crystal	system	theory	result
gaseous ZnMe2(PH3)	name: dimethyl(phosphine)zinc	ωB97M-V//ωB97X-D3(BJ)	C 2p character of the vertically ionized orbital 86 %; C 2s character of the vertically ionized orbital 6 %; fraction of the vertically ionized orbital outside the occupied free-atom shells 5 %; rms radius of the hole orbital for vertical ionization 2.0 Å
gaseous TaCl4(acac)	name: (acetylacetonato)tetrachlorotantalum	ωB97M-V//ωB97X-D3(BJ)	C 2p character of the vertically ionized orbital 56 %; O 2p character of the vertically ionized orbital 31 %; Cl 3p character of the vertically ionized orbital 8 %; rms radius of the hole orbital for vertical ionization 1.9 Å
gaseous HfCp(OMe)3	name: (cyclopentadienyl)trimethoxohafnium	ωB97M-V//ωB97X-D3(BJ)	C 2p character of the vertically ionized orbital 71 %; O 2p character of the vertically ionized orbital 20 %; rms radius of the hole orbital for vertical ionization 2.2 Å
gaseous Sn(CH2Ph)Cl3	name: (benzyl)trichlorotin	ωB97M-V//ωB97X-D3(BJ)	C 2p character of the vertically ionized orbital 88 %; Cl 3p character of the vertically ionized orbital 5 %; rms radius of the hole orbital for vertical ionization 2.3 Å
gaseous AuMe(CO)	name: carbonyl(methyl)gold	ωB97M-V//ωB97X-D3(BJ)	C 2p character of the vertically ionized orbital 50 %; Au 6s character of the vertically ionized orbital 31 %; Au 5d character of the vertically ionized orbital 11 %; rms radius of the hole orbital for vertical ionization 1.6 Å
gaseous ZrMeCl3	name: trichloro(methyl)zirconium	ωB97M-V//ωB97X-D3(BJ)	C 2p character of the vertically ionized orbital 66 %; Zr 4d character of the vertically ionized orbital 18 %; H 1s character of the vertically ionized orbital 4 %; rms radius of the hole orbital for vertical ionization 1.4 Å
gaseous GeMe3(tBu)	name: (tert-butyl)trimethylgermane	ωB97M-V//ωB97X-D3(BJ)	C 2p character of the vertically ionized orbital 59 %; Ge 4p character of the vertically ionized orbital 18 %; H 1s character of the vertically ionized orbital 18 %; rms radius of the hole orbital for vertical ionization 2.0 Å
gaseous Ga(allyl)Me2	name: (allyl)dimethylgallium	ωB97M-V//ωB97X-D3(BJ)	C 2p character of the vertically ionized orbital 84 %; Ga 4p character of the vertically ionized orbital 7 %; rms radius of the hole orbital for vertical ionization 1.9 Å